According to r²SCAN, Sn3PbTe4 (Pm-3m) has an E_form of -0.32 eV/atom.

According to r2SCAN+D4, BeCuGaSe₃ (Cm) (remark: doubtful: it includes the strain energy of another functional's geometry) has an E_form of -0.67 eV/atom.

At the rev-vdW-DF2 level, ordered In₀.₇₅Ga₀.₂₅P (R3m) (remark: doubtful: it includes the strain energy of another functional's geometry) shows an E_form of -0.22 eV/atom.

According to PET-OMat-S (machine-learned potential), SrCaZnBi₂ (Cmc2₁) has an E_form of -0.67 eV/atom.